formula	space group	theory	remark	maximum polar LO phonon wavenumber [cm⁻¹]
beta-TiBr3	P63/mcm	r²SCAN+U+rVV10 and HSE06	-	316
tetragonal gallium chromium tungsten oxide (GaCrWO6)	No. 102	r²SCAN+U and HSE06	-	853
beta-Cu2V2O7	C2/c	PBEsol+U	-	1005
orthorhombic manganese silicon nitride (MnSiN2)	No. 33	r²SCAN and HSE06	-	1002
layered LiRhO2	R-3m	r²SCAN	-	627
α-nickel diphosphate	-	r²SCAN+U and HSE06	-	1248
CdZn4Se5	P3m1	r²SCAN	-	246
orthorhombic cesium azidotetrazolate (CsCN7)	No. 19	r²SCAN	-	2254
CrTiF5	C2/m	r²SCAN+U and HSE06	has imaginary modes	727
pyrochlore indium pyrosilicate	-	r²SCAN	-	831
beta-K2SO4-type rubidium tetrachlorocobaltate(II)	-	r²SCAN+U+rVV10 and HSE06	-	347
monoclinic Zn2MoO4(TeO3)	No. 4	r²SCAN	-	942
orthorhombic dipotassium hydrogen cyanurate (K2C3O3N3H)	No. 63	r²SCAN	-	3386
cubic barium magnesium iridium oxide (Ba2MgIrO6)	No. 225	r²SCAN and HSE06	-	700
huntite-type gadolinium ferroborate	-	r²SCAN+U and HSE06	-	1426
tetragonal C12H16AgBF4N4O2	No. 81	r²SCAN and r²SCAN+rVV10	-	3100
cubic indium rhodium sulfide (InRh5S8)	No. 216	PBEsol+U	-	385
monoclinic praseodymium yttrium sulfide (PrY3S6)	No. 11	r²SCAN	-	362
tetragonal strontium manganese phosphide (SrMn2P2)	No. 139	r²SCAN and HSE06	-	337
trigonal ordered Mg0.5Zn0.5O	No. 156	r²SCAN	-	737
monoclinic LaWBO6	No. 4	r²SCAN	-	1466
rhombohedral bismuth magnesium zirconium oxide (BiMg2ZrO6)	No. 146	r²SCAN and HSE06	-	670
chalcopyrite silver gallium diselenide	No. 122	r²SCAN and r²SCAN+rVV10	-	268
rhombohedral La2SeF4	No. 166	r²SCAN	-	426
monoclinic Ag2HgGeTe2S2	No. 5	r²SCAN and r²SCAN+rVV10	-	382
orthorhombic cesium sodium titanium fluoride (CsNaTiF6)	No. 57	r²SCAN	-	667
hexagonal indium sulphide (In2S3)	No. 169	r²SCAN and r²SCAN+rVV10	-	361
cubic yttrium manganese telluride (Y2MnTe4)	No. 227	r²SCAN+rVV10 and PBEsol+U	-	205
AgIn4GaSe8	P-42m	r²SCAN and r²SCAN+rVV10	-	254
tetragonal ordered Mg0.25Hg0.25Cd0.5S	No. 121	r²SCAN and r²SCAN+rVV10	-	375
orthorhombic SrGe2O5	No. 64	r²SCAN	-	897
monoclinic sodium iron oxide (Na4FeO3)	No. 9	r²SCAN+U and HSE06	-	647